Computed values

crystal; space group; case; functional; remark; result
TiN(111) bearing a full monolayer of O on the next N sites, one third of them capped with H, vs. amorphous SiO2 at 4.1 OH/nm²; -; "initial uptake of MoCl5 after the inhibitor bis(dimethylamino)dimethylsilane (100 Pa; a layer with a one-molecule gap in each cell wherever it stays), precursor partial pressure 10 Pa"; transition-state theory on rev-vdW-DF2//r²SCAN+rVV10 (no better than guessing on published processes); "this method missed its lab check on sticking probabilities; first steps on ideal surfaces, not a film's selectivity; one patch of a glass that a learned potential made; the slab has a lower form; this approach missed its lab check on selectivity; uptake on oxidised TiN is rough"; log10 of the uptake rate on oxidised TiN over that on SiO2 at 250 °C 6.9
a-HfO2 (6.7 OH/nm²); -; "MoCl5 adsorbed on a full inhibitor layer of 3-hexyne (bound by hexyne + H* → C6H11*; 2.5 per nm²), in-plane cell area 1.19 nm²"; transition-state theory on r²SCAN+rVV10; "not checked against measurements; one patch of a glass that a learned potential made; the adsorbed precursor is ionized, so this holds only at about one per cell; with estimated vibrations"; "Arrhenius Ea for molecular desorption at 400 °C 1.03 eV; log₁₀ of the Arrhenius prefactor for desorption of the intact molecule, in s⁻¹, at 400 °C 16.5; log10[k_des,mol (s⁻¹)] at 250 °C 6.6; log10[k_des,mol (s⁻¹)] at 400 °C 8.9; log10[k_des,mol (s⁻¹)] at 550 °C 10.2"
a-Al2O3 (7.2 OH/nm²); -; "reaction [C5H7O2]* + Ru(EtCp)2 → EtCp* + [C5H7O2]Ru(EtCp)* (Ru(EtCp)2 = bis(ethylcyclopentadienyl)ruthenium) at a full inhibitor layer of acetylacetone (enol) (bound by Hacac + OH* → C5H7O2* + H2O; 3.6 per nm²), less one molecule per cell,, in-plane cell area 1.11 nm²"; rev-vdW-DF2//r²SCAN+rVV10; "not checked against measurements; from a constrained structure, not a true saddle; one patch of a glass that a learned potential made; the slab has a lower form"; "ETS − E(separated reactants) 5.54 eV; activation energy from the adsorbed state 6.19 eV"
gas-phase reaction Al(CH3CH(CH2)CH3)2(dmap) → Al(CH3CH(CH2)CH3)(dmap) + CH3CH(CH2)CH3; -; dmap: 1-dimethylamino-2-propoxide; optB88-vdW//PBE0-D3(BJ); not checked against measurements; reaction enthalpy at 298 K 325.6 kJ/mol
atomic H adsorbed on Ir(111) precovered with 1.9 CH2CHCH2 per nm²; -; 1.03 nm² cell; optB88-vdW//rev-vdW-DF2; the same calculation in rev-vdW-DF2 missed its lab check on clean surfaces; "formation energy referenced to gas-phase H2 -0.42 eV; adsorption energy difference from the bare surface (positive if weaker) 0.06 eV"
Ga-Y co-doped wurtzite AlN with 4.17% Ga and 4.17% Y on the cation sites; -; fully relaxed, single Al44Ga2Y2N48 SQS; r²SCAN+rVV10; this method missed its lab check; "ε∞ perpendicular to c 4.38; ε∞ (E ∥ c) 4.54"
cyclo[C(C)CCHCHCHCH]* → CCHCHCHCHCC* on Mo(110); -; -; optB88-vdW//rev-vdW-DF2; the same calculation in rev-vdW-DF2 missed its lab check; forward activation barrier from the adsorbed reactant 0.97 eV
amorphous mixed oxide of indium, gallium and zinc in the atomic proportions 2:1:2; -; "O atom (bonded to 1 In and 2 Ga; 1.79 Å from the defect) at interstitial H (charge +1; as a hydroxyl; nearest metals Ga at 2.3 Å, Zn at 2.5 Å, In at 2.5 Å, Ga at 2.6 Å and Zn at 2.9 Å)"; r2SCAN; "such values missed their lab check; a learned potential made the glass"; "oxygen-17 quadrupolar coupling C_Q 4.33 MHz; EFG asymmetry parameter η 0.51"
interstitial H in amorphous InGaZnO4 of low density (5.24 g/cm³); -; Fermi level at the conduction band minimum, against ½H2; DD-PBE0; "a learned potential made the glass; not checked against measurements; some of its traps are shallow in r2SCAN, and may ionise in a larger cell"; formation energy spread (1σ) over sites at charge -1 0.45 eV
gas-phase formation of TiHI3 and Al(CH3)2I from TiI4 and AlH(CH3)2 via ligand exchange; -; -; collision-limit rate theory on CCSD(T)//ωB97X-D3(BJ); "not checked against measurements; no saddle was found, and the real rate may be far lower"; "upper bound on log10 k_HPL at 100 °C (k in cm³/molecule/s) -10.9; upper bound on log10 k_HPL at 200 °C (k in cm³/molecule/s) -10.3; upper bound on log10 k_HPL at 300 °C (k in cm³/molecule/s) -9.9; upper bound on log10 k_HPL at 400 °C (k in cm³/molecule/s) -9.7"
α-quartz SiO2; P3221; vacancy of O next to a vacancy of O, charge +1, spin 1/2, about C1 symmetry, nucleus: O with 2 Si at 1.61 to 1.64 Å, 3.35 Å from the atom with the most spin; PBEsol on HSE06 geometries; this charge is never the stable one; "isotropic hyperfine parameter a for ¹⁷O -24.3 MHz; ¹⁷O dipolar hyperfine coupling T (A∥ = a_iso + 2T) -4.63 MHz; electric quadrupole interaction constant eQV_zz/h of O-17 -4.82 MHz; atomic spin population (Voronoi partitioning) 0.031 electrons"
zinc-blende GaAs; F-43m; As on Ga's site next to Be on Ga's site, charge -1, Cs symmetry, local vibrational mode: the highest of 3; r2SCAN; -; "ν_harm 475 cm^-1; harmonic vibrational frequency (64-site supercell, single k-point) 462 cm^-1"
gold; Fm-3m; (111) cleavage with Sn replacing Au atoms at the fracture plane, tin sheet concentration 3.39/nm², equivalent to 1 in every 4 primitive planar cells, neutral supercell, split at an interlayer distance of 2.38 Å; r²SCAN+rVV10 on r²SCAN geometries; the same calculation in r2SCAN missed its lab check; "change in relaxed work of separation per Sn atom (bulk-to-surface segregation energy, negative if embrittling) -0.80 eV; relative change in relaxed W_sep vs. the pure crystal -17.8 %"
SiH2CH2CHCH2 dissociation into CH2CHCH2 and SiH2 on the Si-terminated (011) surface of IrSi (lattice axes b < a < c); -; -; optB88-vdW//rev-vdW-DF2; the same calculation in rev-vdW-DF2 missed its lab check; forward activation barrier from the adsorbed reactant 0.54 eV
amorphous Si3N4 film surface with NH2 and NH site densities of 4.3 and 4.3 nm⁻², respectively; -; reaction N-H* + Hf(NEtMe)4 → N-Hf(NEtMe)3* + HNEtMe (Hf(NEtMe)4 = tetrakis(ethylmethylamido)hafnium), in-plane cell area 2.33 nm²; optB88-vdW//r²SCAN+rVV10; "r2SCAN+rVV10 missed its lab check on barriers; its edge-sharing tetrahedra may be unusually reactive; one patch of a glass that a learned potential made; the slab has a lower form"; "activation energy from the adsorbed state 0.41 eV; ETS − E(separated reactants) -0.95 eV"
unsupported 6-cation-layer Hf0.5Zr0.5O2 (100) slab cleaved from the monoclinic P21/c phase; -; ordering: alternating Hf/Zr planes, surface substitution: O → NH, 2 per face per cell, cell area: 27 Å²; r²SCAN+rVV10; not checked against measurements; "surface stress σs parallel to the 5.21 Å side of the cell (+ tensile, − compressive) -0.72 N/m; surface stress in the in-plane direction orthogonal to the 5.21 Å edge of the surface cell (positive values tensile) -1.49 N/m; absolute off-diagonal component of the surface stress tensor, with one axis along the 5.21 Å cell edge 0.00 N/m"
m-zirconium dioxide; -; F atom occupying an O lattice site (F_O), charge 0, spin 1/2, on the O site with 3 Zr at a mean 2.09 Å, about C1 symmetry, nucleus: Zr with 7 O at 2.08 to 2.27 Å, 3.25 Å from the atom with the most spin; PBEsol on HSE06 geometries; "hardly checked against measurements for such a metal; much of the isotropic part may be the PAW potential's error; the isotropic part is numerically unsure by about 3 MHz; the orbital term is left out, and may be large; the isotropic part lacks core polarization"; ⁹¹Zr isotropic hyperfine coupling constant 20.9 MHz
Mg-for-Ni substitution at the Σ5 (310)[001] symmetric tilt grain boundary in NiAl of CsCl type; -; 1 solute atom per 0.78 nm²; r2SCAN; not checked against measurements; lowest segregation energy, referenced to a substitutional site in bulk NiAl (negative values favour segregation) -1.13 eV
a single Mo adatom at an A step (with a square microfacet) of Co(0001); -; -; RPBE; functionals disagree on its spin; ΔE(terrace → step foot) -0.849 eV
the gas-phase reaction Ag(hfac) + H2O → Ag(OH) + Hhfac; -; hfac: hexafluoroacetylacetonato; CCSD(T)//PBE0-D3(BJ); not checked against measurements; reaction enthalpy at 298 K 127.3 kJ/mol
the reaction CH3NH* → CH2NH* + H* on Si-terminated tetragonal MoSi2(112); -; -; harmonic transition-state theory on r²SCAN+rVV10//rev-vdW-DF2; the same calculation in rev-vdW-DF2 missed its lab check on barriers; "log10(k1/s⁻¹), forward step, T = 200 °C -0.7; log10(k1/s⁻¹), forward step, T = 300 °C 1.4; log10(k1/s⁻¹), forward step, T = 400 °C 3.0; common logarithm of the rate constant of the back reaction in s⁻¹ per site, at 300 °C and unit coverages 3.9"
the gas-phase dissociative electron attachment e⁻ + Hacnac → acnac⁻ + H; -; parent molecule: 4-methylamino-3-penten-2-one, acnac: the neutral radical of the 4-methylamino-3-penten-2-onato ligand; ωB97M-V//ωB97X-D3(BJ); not checked against measurements; thermodynamic threshold energy at 0 K 1.79 eV
Si-Si oxidation step for Si in NH3/H2O2/H2O solution (cluster model: Si(SiH3)(OH)2-SiH3); -; 3 additional explicit water molecules, 1 M preassociated etchant, stepwise oxidation; ωB97M-V/C-PCM//B3LYP-D4; this method missed its lab check; "overall free-energy barrier ΔG‡ (25 °C, largest climb from the reactants or any earlier minimum) 54.6 kJ/mol; per-bond log10 TST rate (rate in s⁻¹) for 1 M preassociated etchant at T = 25 °C 3.2"
gallium nitride; P6_3mc; B4 structure, fully relaxed (pure) shear in the (0001)[2-1-10] system; r2SCAN; -; "true shear stress at a shear strain of 21% 17.0 GPa; true shear stress at a shear strain of 24.5% 18.5 GPa; true shear stress at a shear strain of 28% 19.4 GPa; true shear stress at a shear strain of 31.5% 19.6 GPa; true shear stress at a shear strain of 35% 18.9 GPa"